Within PBEsol, La2Cu6In (space group P-3m1) (on the lattice of La2Cu6Al) is found to have a computed band gap of 0.00 eV.